Simulation summary

clean RuAl(110) slab, surface Ru atom (bonded to 6 Al and 4 Ru, and to 2 C and Co of the adsorbate; 0.2 Å above the adsorbate-free surface's top heavy atom) beside intact adsorbed Co(CO)3(NO), coverage 1.00 per nm²
functional: r2SCAN+rVV10
remark: at best metastable, as a reacted form is lower
smallest bond length d(Ru–Al): 2.57 Å
longest Ru–Al bond length: 2.76 Å
d_min(Ru–Ru): 2.90 Å
upper end of the Ru–Ru bond-length range: 3.12 Å
minimum Ru–C bond distance to the adsorbed species: 2.07 Å
maximum Ru–C bond distance to the adsorbate: 2.11 Å